uncovered (100) face of Si0.5Ge0.5, reconstructed into asymmetric dimers with primitive (2×2) periodicity, surface Si atom (bonded to Si and 2 Ge, and to C of the adsorbate; 0.4 Å below the adsorbate-free surface's top heavy atom) beside reacted AlMe2Cl (split into CH3AlCl (on Ge and Si) and CH3 (on Si)), adsorbed at a surface density of 0.82 × 10¹⁴ per cm²
functional: r²SCAN on r²SCAN+rVV10 geometries
remark: one random arrangement of the alloy; other products may be lower
Si Bader charge (ground state): 0.93 e
final-state partial charge on Si from Bader analysis, including the charge of the core hole: -0.20 e

β-Si3N4 (0001) facet functionalized with NH2 at 6.0/nm² and NH at 6.0/nm², Si atom (in Cl4Si2; bonded to Cl and Si, and to N of the surface) of the adsorbed product of the step N-Si(SiCl3)Cl2* + H → N-Si(SiCl3)Cl* + HCl (earlier: Si2Cl6 binds at N-H and loses Cl as HCl; SiCl3 = trichlorosilyl), adsorbed at a surface density of 0.67 × 10¹⁴ per cm²
functional: r²SCAN on r²SCAN+rVV10 geometries
remark: the product may have lower forms; less sure, as electrons probably drifted into a level that the hole pulls down
final-state partial charge on Si from Bader analysis, including the charge of the core hole: 0.99 e
m_spin at the Si site (core hole present): 0.16 μ_B
ΔN_Bader of the adsorbate (core-hole state minus ground state, overestimates charge transfer): 0.61

Si(100)-p(2×2) (clean, buckled dimers), surface Si atom (bonded to 3 Si, and to C of the adsorbate; 0.4 Å below the adsorbate-free surface's top heavy atom; one of 2 alike) beside the adsorbed product of the step MgCp2 → Mg(C5H5)* + C5H5*, adsorbed at a surface density of 0.85 × 10¹⁴ per cm²
functional: r²SCAN on r²SCAN+rVV10 geometries
remark: the product may have lower forms
Si Bader charge (ground state): 0.23 e
final-state partial charge on Si from Bader analysis, including the charge of the core hole: -0.81 e